First-principles data

Calculations on NbVO₄F₂ (#2) with r2SCAN+rVV10 yield a net magnetic moment of 0.00 μB per atom.